- Mg1 Se2 Zn1 [I4̄2d]: HSE06 calculated band gap 3.0 eV
- InGa2Al2Sb5 [Cm]: r²SCAN average volume per atom 30 Å3/atom
- LaTiGe [P4/nmm]: PBEsol+SOC density of states N(E) averaged over approximately EF ± 0.2 eV 1.266 states/eV per atom, largest local spin magnetic moment μ_spin 0.112 Bohr magnetons, magnitude of the largest atomic orbital magnetic moment 0.002 Bohr magnetons
- Cl1 O2 Sb1 Sr1 [Cmcm], neutral antimony antisite on the strontium site (SbSr), 30 atoms/cell: DD-r2SCANH (remark: doubtful) calculated max. energy gap near EF 2.401 eV
- P2 Sr1(001) [P2₁/c], 8.9 Å thick layer: LDA (remark: doubtful: the cells may differ in a second way, such as a distortion that only some of them made, so their differences needn't come from the stated change) IP 3.8 eV
- Cd4 Se3 Te1 [P4̄m2], neutral tellurium antisite on the selenium site (TeSe) (site 2 of 2), 32-atom cell, μi = μi(pure element): PBEsol formation energy 0.4 eV
- In1 Ti3 [P4/mmm]: r2SCAN+rVV10+SOC density of states N(E) averaged over approximately EF ± 0.4 eV 1.281 states/eV per atom
- Hg2 Mg1 S1 Se2(010) [Cmc2₁], 7.3 Å thick layer: HSE06 surface energy σ 0.2 J/m2
- Al1 Rh2 Ta1 [I4/mmm]: PBEsol density of states N(E) averaged over approximately EF ± 0.2 eV 0.468 states/eV per atom, average Fermi velocity 3.522 10⁵ m/s, arithmetic mean of the Voigt and Reuss shear moduli 81.41 GPa, VRH Young's modulus 219.2 GPa, elastic stiffness c11 293.6 GPa, elastic stiffness c12 211.2 GPa
- As2 Zn1(001) [P4₃2₁2], 9.7 Å thick layer: PET-OMAD-S (machine-learned potential) surface energy σ 0.4 J/m2
- Hf1 Rb4 Te4 [I4̄2m]: PBEsol average volume per atom 44 Å3/atom
- Te1 Zn1 [R3̄m], 2D sheet, 1 layer thick: HSE06+D3 IP 5.6 eV; vs measured: Te1 Zn1 (F-43m): ionisation energy 5.79 eV
- Cl6 Li1 Rb1 Sn1(112̄0) [P312], 9.7 Å thick layer: r²SCAN IP 6.9 eV
- Cl6 Cu2 La1 Tl1 [R3̄]: DD-RSH-CAM (remark: doubtful: the result may have an error that comes from the set-up or the analysis) energy at which optical absorption first reaches 10 per micrometre 6.928 eV
- Al6 Nb1 Ti5 [Immm]: rev-vdW-DF2 density of states N(E) averaged over approximately EF ± 0.4 eV 0.802 states/eV per atom
- Cd1 Hg4 S8 Zn3 [P3m1], substitutional aluminum on the zinc site (AlZn) (site 3 of 3), substituted fraction x = 1/9: HSE06 calculated max. energy gap near EF 0.633 eV, calculated energy gap between occupied and unoccupied states 0.000 eV
- gamma-VH2 [Fm-3m], neutral H vacancy, 24-atom cell: r²SCAN mean outward displacement of first-shell atoms from the defect site -0.021 Å, displacement d_max of the most displaced host atom 0.027 Å
- alpha-cristobalite SiO2 [P41212], (001) surface, 5.3 Å film: PBEsol surface energy σ 2.0 J/m2; vs measured: SiO2 (amorphous): mean surface energy 0.27 J/m² (surface enthalpy)
- Cs2 F4 H2 Si1(010) [C2/m], 5.9 Å thick layer: HSE06 IP 6.3 eV
- As1 Na1 S1 Se1 [Cc], neutral arsenic vacancy (VAs), 32-atom cell, μi = μi(pure element): r2SCAN+D3(BJ)-ATM (remark: doubtful: it includes the strain energy of another functional's geometry) formation energy 2.0 eV
- Ge1 Pd1 Pt1(101̄0) [P6₃mc], 10.6 Å thick layer: PBEsol density of states N(E) averaged over approximately EF ± 0.2 eV 0.489 states/eV per atom
- Pd1 Pt1 S1 Te3 [P3m1], 2D sheet, 1 layer thick: rVV10 (remark: doubtful) electron work function 4.5 eV
- Ge1 Ta1 Ti2 [P4/mmm]: PET-MAD-S 1.6 (machine-learned potential) average volume per atom 16 Å3/atom
- H4 Mn2 O9 P2 S1 [P1], pair in the far arrangement: r2SCANh (remark: not the ground state; doubtful) calculated max. energy gap near EF 1.536 eV